Simulation summary

K$_3$H$_2$F(100) slab in Immm, film thickness 3.9 Å | r²SCAN | calculated electronic band gap 3.46 eV
Cd2HgS2Te in I-4m2, (100) surface, 4.3 Å film | HSE | calculated electronic band gap 1.98 eV
Hf$_2$ZrTiGe$_4$O$_{16}$ in Pmm2 | HSE | calculated electronic band gap 3.47 eV
Na$_2$CuCaYS$_4$ in P$\bar{4}$2m | B3LYP | calculated electronic band gap 3.22 eV